Computed values

DFT-PBEsol gives the Si adatom on Si-terminated FeB-type TiSi(110) (top atoms shifted to the lowest form found in the cut's own cell) (remark: the same calculation in r2SCAN missed its lab check on pure metals' adatoms; uses lower magnetic states in which it wasn't relaxed; this form of the face wouldn't be stable in equilibrium) a migration energy barrier in the [001] direction of 0.67 eV and a total activation energy of diffusion (E_form + E_mig) in the [001] direction, stoichiometric crystal at 300 °C of 1.04 eV.

RPBE//r2SCAN+rVV10 gives the reaction SiH3* + H* → SiH2* + H2(g) (elimination from an adsorbed fragment; the group's H leaves with the other site's H, and its Si atom bonds to that site) at an atom of a step's edge and a top atom bonded to it (Si-SiH3 and C-H) on otherwise H-covered 4H-SiC(000-1) with bilayer steps (2.62 nm² cell) (remark: not checked against measurements) an activation energy E_a of 3.62 eV and a reverse activation energy from the adsorbed products of 1.79 eV.

LAK on r2SCAN geometries gives a Ga atom (with a share of the trapped electrons; neighbours O at 1.85, 1.87 and 1.93 Å; nearest metal Ga at 2.38 Å; 4.27 Å from the defect) at interstitial H (charge -1; as a hydroxyl; nearest metals Ga at 2.2 Å, Ga at 2.4 Å, Zn at 2.4 Å, Zn at 2.6 Å and Zn at 2.7 Å) in amorphous Ga-Zn oxide (Ga:Zn = 1:1) (remark: such values missed their lab check; a learned potential made the glass; metals trap two of the electrons, and in HSE06 such forms are almost never as stable as charge +1; includes a lasting rearrangement of the glass) a ⁷¹Ga QCC (C_Q) of -27.1 MHz and an electric field gradient asymmetry parameter of 0.24.

scalar-relativistic r2SCAN gives an isolated pair of neutral As and Os atoms (lowest electronic state found) a ΔE from the lowest to the next-lowest electronic configuration found at R = 1.4 Å of 0.23 eV, a ΔE from the lowest to the next-lowest electronic configuration found at R = 1.5 Å of 0.68 eV, a ΔE from the lowest to the next-lowest electronic configuration found at R = 1.8 Å of 0.93 eV and a ΔE from the lowest to the next-lowest electronic configuration found at R = 2 Å of 0.49 eV.

PBEsol on HSE06 geometries gives Ag_Si in c-Si (charge -2, spin 1/2, about C1 symmetry, nucleus: Si with 4 Si at 2.36 to 2.37 Å, 7.64 Å from the atom with the most spin) (remark: the isotropic part lacks core polarization) a Fermi-contact hyperfine coupling a for silicon-29 of -34.2 MHz and a ²⁹Si dipolar hyperfine coupling T (A∥ = a_iso + 2T) of -2.62 MHz.

r2SCAN molecular dynamics gives the recoil ejection of OH from the surface of hydroxylated α-Al2O3(0001), with 15.3 bridging OH per nm² (recoil: 8.56 eV to whole OH, direction: outward normal, O-Al bonds to surface: 2, depth of group's O below highest atom: 0.86 Å, cell: 1.37 nm², temperature: 0 K, one trajectory) (remark: the fragment may still share charge with the slab where its flight was stopped) an E_kin,⊥(OH) at t = 5.57 fs of 7.57 eV, an E_kin,⊥(OH) at t = 11.6 fs of 6.13 eV, an E_kin,⊥(OH) at t = 17.11 fs of 5.15 eV, an E_kin,⊥(OH) at t = 24.38 fs of 4.22 eV, an E_kin,⊥(OH) at t = 32.21 fs of 3.53 eV and an E_kin,⊥(OH) at t = 39.7 fs of 3.06 eV.

r2SCAN+rVV10 gives C_As in monoclinic As2Te3 (4i lattice site, nearest-neighbour shell of 3 Te atoms, mean separation 2.67 Å) a r_min(C–Te), charge state q = +1 of 2.05 Å, a C displacement from the ideal lattice site, charge state +1 of 0.90 Å, a r_min(C–Te), charge state q = 0 of 2.08 Å, a C displacement from the ideal lattice site, charge state 0 of 0.81 Å, a r_min(C–Te), charge state q = -1 of 2.11 Å and a C displacement from the ideal lattice site, charge state -1 of 0.70 Å.

rev-vdW-DF2//r2SCAN+rVV10 gives the reaction WCl5 → WCl4* + Cl* on amorphous SiO2 with 4.1 OH per nm² (1.45 nm² cell) (remark: not checked against measurements; one patch of a glass that a learned potential made; the slab has a lower form) a ΔE_rxn (separated reactants → adsorbed products) of -1.05 eV.

DFT (r2SCAN) predicts that H_i–S_O in monoclinic HfO2 (space group P2_1/c) (charge +3, at a 3-fold site of O, C1 symmetry, atom: the defect's H, with 1 O and 1 Hf as neighbours) has an Einstein wavenumber ν̃_E in the stiffest direction with the remaining atoms held fixed of 3414 cm-1, a middle principal Einstein frequency of the atom with the rest of the lattice held fixed of 894 cm-1 and an Einstein wavenumber along the softest principal axis (all other atoms fixed) of 775 cm-1.

optB88-vdW//rev-vdW-DF2 gives BCl2 adsorbed on Ru(0001) precovered with 23.6 B per nm² (1.02 nm² cell) (remark: the same calculation in rev-vdW-DF2 missed its lab check on clean surfaces; an adsorbed state may be short-lived; the layer has a lower arrangement that the search missed; the search may have missed a lower arrangement of the layer) a ΔΔE_ads vs. clean surface (positive = weaker binding) of 0.12 eV.

rev-vdW-DF2 gives C2H5 adsorbed on Al-terminated γ-TiAl(110) (cell cross-section 1.37 nm^2) (remark: the surface itself rearranges) an eΦ at an adsorbate coverage of 2.2 per nm² of 4.13 eV, a Bader net charge per adsorbed species (mean) at 2.2/nm² of -0.80 e, an eΦ at an adsorbate coverage of 2.9 per nm² of 4.21 eV, a Bader net charge per adsorbed species (mean) at 2.9/nm² of -0.77 e, an eΦ at an adsorbate coverage of 3.7 per nm² of 4.27 eV and a Bader net charge per adsorbed species (mean) at 3.7/nm² of -0.76 e.

hybrid DFT (HSE06) gives Be and Sn co-doped wurtzite AlN (12.5% and 12.5% of cation sites, respectively) (cell and ions relaxed to zero stress, single Al36Be6Sn6N48 SQS cell) (remark: this method missed its lab check) a calculated band gap (counting any defect levels) of 3.45 eV.

HSE06 on r2SCAN+rVV10 geometries gives a parallel bilayer of boron phosphide on WS2 in AbA Bc stacking (atomic planes listed from the bottom, A/B/C for anions, layers strained to share one in-plane unit cell) (remark: not checked against measurements) a valence-band maximum (VBM) at K vs. vacuum above the slab of -5.436 eV, a share of the VBM partial charge density in layer 1 from the bottom of 1 %, a share of the VBM partial charge density in layer 2 from the bottom of 99 %, an E_CBM at K w.r.t. the vacuum above the top surface of -4.171 eV, a layer 1 character of the conduction-band minimum (bottom layer = 1) of 5 % and a layer 2 character of the conduction-band minimum (bottom layer = 1) of 95 %.

harmonic transition-state theory on rev-vdW-DF2 gives the reaction SiH3SiHSiH3* → SiH3SiH* + SiH3* on Si-terminated NbSi2(10-12) (remark: this method missed its lab check on barriers) a lg(k_fwd/s⁻¹) at 200 °C of 10.2, a lg(k_fwd/s⁻¹) at 300 °C of 10.7, a lg(k_fwd/s⁻¹) at 400 °C of 11.0 and a log10 k_b (s⁻¹ per site, unit coverages) at 300 °C of 6.7.

hybrid DFT (HSE06) gives substitutional Mg on an In site with added H near the amorphous HfO2/amorphous In2O3 interface (3.0 angstroms inside the In2O3 (amorphous) from interface 1) (remark: one site in one model; includes a wider rearrangement of the stack; its depth differs with its charge; not checked against measurements) a H binding energy relative to interstitial H 4.9 Å into a-In2O3, positive if bound, E_F at the VBM of a-In2O3 of 0.23 eV and a binding energy (positive if bound) relative to interstitial H 4.9 Å into the amorphous In2O3, Fermi level at mid-gap of amorphous In2O3 of 0.23 eV.

rev-vdW-DF2 on r2SCAN+rVV10 geometries gives one Cs atom on a defect-free, freestanding hexagonal SiO2 bilayer (remark: not checked against measurements) an E_b for penetration through the sheet, from the landing site of 2.94 eV.